Within transition-state theory on optB88-vdW//r²SCAN+rVV10, the reaction hexyne → C6H10(CH3)* (in which the surface's Si-C bond parts, with what it took from the surface in brackets; hexyne = 3-hexyne) on methylated amorphous SiO2 with 2.8 × 10¹⁴ Si-CH3/cm² and 1.4 × 10¹⁴ OH/cm² (SiOCH model) (1.45 nm² surface unit cell, gas-phase pressure of 10 Pa) (remark: r2SCAN+rVV10 missed its lab check on sticking probabilities; one patch of a glass that a learned potential made; the slab may have a lower form; with estimated vibrations) is found to have a log10 of the first-order rate constant for reaction of the adsorbed species, in s⁻¹, at 250 °C of -22.9.